Calculated properties

crystal  symmetry  case  functional  formation energy [eV]
Zr₂TiNb₃N₆  P3m1, #156  neutral titanium-on-niobium antisite defect (TiNb) (site 2 of 3), 48-atom cell, chemical potentials of the pure elements  PBEsol  -0.84